{"formula": "Bi₃AsS₆", "sg": "R3m", "xc": "MACE-MPA-0+D3(BJ) (machine-learned potential)", "E_form [eV/atom]": -0.4}
{"formula": "YPdAs (yttrium palladium arsenide)", "sg": "F4̄3m", "xc": "TPSS", "remark": "doubtful: the gap is so narrow that the bands may be inverted", "CBM effective mass [m0]": 0.04}
{"formula": "Ga₅N₂As₃", "sg": "I4̄m2", "xc": "hybrid DFT (HSE06)", "calculated minimum vertical band gap [eV]": 0.844}
{"formula": "Ta8Ga", "sg": "I4/mmm", "xc": "DFT-PBEsol", "DOS near E_F (about ±0.2 eV) [states/eV per atom]": 0.970, "elastic stiffness c11 [GPa]": 211.1, "elastic stiffness c12 [GPa]": 216.2, "elastic stiffness c13 [GPa]": 169.1, "elastic stiffness c33 [GPa]": 254.4, "elastic stiffness c44 [GPa]": 80.25}
{"formula": "K₂TlVSe₄ (potassium thallium vanadium selenide)", "sg": "I4̄2m", "case": "uniaxial strain ε = -2% along [001]", "xc": "PET-OMat-S+D3(BJ) (machine-learned potential)", "remark": "without LO-TO splitting", "ω_max(Γ) [cm^-1]": 371}
{"formula": "LuAgO", "sg": "P4/nmm", "xc": "DFT (r2SCAN)", "DOS near E_F (about ±0.2 eV) [states/eV per atom]": 0.164}
{"formula": "Al₃InPAsSb₂", "sg": "Cm", "xc": "hybrid DFT (HSE06)", "CBM effective mass [m0]": 0.14}
{"formula": "Li₅PO", "sg": "P4/mmm", "xc": "SCAN", "atomic volume [Å3/atom]": 11}